Computed values

a shorted capacitor of wurtzite AlN (0001) between Cr(111) electrodes, 8 cation planes thick, bcc Cr strained to fit the film, abrupt single-domain model | r2SCAN+rVV10 (remark: not checked against measurements; an electrode reconstructed) | out-of-plane electric field in the film (negative if it opposes the polarization): 2.3 MV/cm